Simulation summary

KLaS2 [R-3m] by r2SCAN, of the electrons alone, at long wavelengths -> index of refraction 2.085, optical anisotropy Δn 0.263